According to r2SCAN+rVV10, LaNbO4(001) surface in #62 has a surface energy of 0.78 J/m². At the DFT-r2SCAN level, monoclinic Cu2SiS3 shows a calculated density of 3.99 g/cm3, a formation energy ΔE_cp relative to the most competing phases of 22 meV/atom and a crystal binding energy relative to isolated atoms of 4.08 eV atom⁻¹. Experiment gives Cu2SiS3 (Cc) a density of 3.63 g/cm³ (low-temperature).